First-principles data

amorphous InGaZnO4 (cooled at 3 K/ps), O atom (bonded to 2 In and 1 Ga; 3.75 Å from the defect) at interstitial H (charge +1; as a hydroxyl; nearest metals Zn at 2.4 Å, Zn at 2.4 Å, In at 2.5 Å, Ga at 2.6 Å and Ga at 2.9 Å) by HSE06 on r2SCAN geometries (remark: such values missed their lab check; a learned potential made the glass; includes a lasting rearrangement of the glass; the sign means little, as η is near 1) -> quadrupole coupling C_Q of ¹⁷O -3.81 MHz